Computed values

| formula | symmetry | functional | ΔEf [eV/atom] |
|---|---|---|---|
| K₂SrCr₃H₁₂ | R-3m, No. 166 | r2SCAN | -0.24 |
| Cd2As3At | C2/c | r²SCAN+rVV10 | -0.24 |
| LiNb5O8 | P21/c | r2SCAN | -2.47 |
| C7H6ClNO5 | P21 | r²SCAN+rVV10 | -0.59 |